Simulation summary

The ligand transfer F* + BCl3 → Cl* + BFCl2, which hands Cl to a top Ba atom (originally bonded to 7 F) on BaF2(111) (1.48 nm² cell) was studied in r²SCAN+rVV10 (remark: the saddle may be that of another motion), where its Cl-Ba distance at the transition state (a bond that the reaction forms) equals 3.11 Å, its B-F distance at the transition state (a bond that the reaction forms) equals 1.33 Å, its B-Cl distance at the transition state (a bond that the reaction breaks) equals 2.67 Å, its F-Ba distance at the transition state (a bond that the reaction breaks, shortest of 3) equals 3.18 Å, its F-Ba distance at the transition state (a bond that the reaction breaks, longest of 3) equals 5.89 Å and its lower bound on the transition state's imaginary frequency equals 24 cm-1.